We ran r²SCAN on a Ga atom (bonded to 5 O; 3.54 Å from the defect) at an O vacancy (charge 0; the missing O was bonded to 1 In, 1 Ga and 1 Zn; nearest metals In at 1.4 Å, Ga at 1.6 Å, Zn at 2.3 Å, Zn at 2.8 Å and Zn at 3.0 Å) in InGaZnO4 (amorphous) (remark: such values missed their lab check; a learned potential made the glass) and found that its C_Q(⁷¹Ga) is 20.8 MHz and its EFG tensor asymmetry is 0.77.